Calculated properties

HSE06 hybrid DFT gives the (010) face of Na3SbCo2O6 (space group #12) (4.5 Å film) a total magnetic moment per atom of 0.5 Bohr magnetons per atom.
DFT-LDA gives a (100)-oriented film of KMnF3 (about 9 Å thick) (remark: not the ground state) a total magnetic moment per atom of 1.0 Bohr magnetons per atom.
OFR2 gives MnPd5 (space group #12) (remark: not the ground state) a total magnetic moment per atom of 0.8 Bohr magnetons per atom.
HSE06 hybrid DFT gives SrCo2O3 (space group #65) a total magnetic moment per atom of 0.3 Bohr magnetons per atom.
r2SCAN meta-GGA predicts that a (10-10)-oriented film of TaCrGe (about 12 Å thick (on the ordered crystal's own axes), with W for the outermost Ta) (remark: doubtful) has a total magnetic moment per atom of 0.2 Bohr magnetons per atom.
HISS predicts that NbFe (space group #221) has a total magnetic moment per atom of 0.6 Bohr magnetons per atom.
HSE12 gives a (100)-oriented film of SrMnSi (about 10 Å thick (on the ordered crystal's own axes), with Ca for the outermost Sr) a total magnetic moment per atom of 1.1 Bohr magnetons per atom.
DFT-LDA gives Y4Co4InGa (space group C2) a total magnetic moment per atom of 0.1 Bohr magnetons per atom.
BEEF-vdW predicts that the (001) face of LaCoO3 (space group #62) (10.8 Å film) has a total magnetic moment per atom of 0.4 Bohr magnetons per atom.
HSE06 hybrid DFT predicts that Sr3RuO5 (space group #71) has a total magnetic moment per atom of 0.0 Bohr magnetons per atom.
HSE06 hybrid DFT predicts that the (10-10) surface of CoAg (space group P-3m1) (9.3 Å film) has a total magnetic moment per atom of 1.0 Bohr magnetons per atom.
vdW-DF2 predicts that the (10-11) face of hcp Ni (space group #194) (5.6 Å film) has a total magnetic moment per atom of 0.7 Bohr magnetons per atom.
rMGGAC gives CrIr3 (space group #221) a total magnetic moment per atom of 0.4 Bohr magnetons per atom.
HSE06+D3 predicts that an isolated sheet of CuAsF5 (space group #15) (1 layer) (remark: not the ground state) has a total magnetic moment per atom of 0.1 Bohr magnetons per atom.
DFT (PBEsol) predicts that the (11-20) face of V3CoNi2Si3 (space group #156) (3.7 Å film) has a total magnetic moment per atom of 0.2 Bohr magnetons per atom.
DFT (PBEsol) predicts that the (110) surface of K2PuCl6 (space group C2/m) (11.7 Å film) has a total magnetic moment per atom of 0.4 Bohr magnetons per atom.
r2SCAN+rVV10 predicts that the (100) face of Mn4RhCo3 (space group #139) (8.1 Å film) has a total magnetic moment per atom of 2.5 Bohr magnetons per atom.
HSEsol gives VSn2S2Se4 (space group #8) a total magnetic moment per atom of 0.1 Bohr magnetons per atom.
HSE06 hybrid DFT gives the (001) surface of NiBi2O6 (space group P42/mnm) (4.9 Å film) a total magnetic moment per atom of 0.2 Bohr magnetons per atom.
N12 gives a (100)-oriented film of PdNi4 (about 7 Å thick ({211} on the underlying cubic axes)) a total magnetic moment per atom of 0.6 Bohr magnetons per atom.
HSE06 hybrid DFT predicts that Fe8Pt6CoPd (space group #2) has a total magnetic moment per atom of 1.9 Bohr magnetons per atom.
DFT (PBEsol) gives a (001)-oriented film of MnAl2Ge (about 8 Å thick (on the ordered crystal's own axes), with In for the outermost Al) a total magnetic moment per atom of 0.6 Bohr magnetons per atom.
PBEsol+U predicts that K2CuO2 (space group #139) has a total magnetic moment per atom of 0.2 Bohr magnetons per atom.
HSE06 hybrid DFT predicts that CrNiN2 (space group #122) (remark: doubtful) has a total magnetic moment per atom of 0.0 Bohr magnetons per atom.